First-principles data

compound & space group & system & functional & remark & result & measured \\
\hline
rhombohedral BiSbS$_{3}$ & R3m, #160 & 2D form, 2 monolayers & PBE0@PBE & doubtful & ionization energy 6.38 eV & - \\
rhombohedral MgZnO$_{2}$(10$\bar{1}$0) & R$\bar{3}$m, #166 & 3.5 Å thick layer & PBE0@PBE & - & calculated band gap 3.85 eV & Mg0.5Zn0.5O (alloy): band gap = 4.5 eV (film, metastable solid solution) \\